DFT results

A sheet of Ga4TeSeS2 (-0.75% uniaxial strain along a shortest lattice vector) was studied in PBEsol, where its electron effective mass equals 0.21 m_e.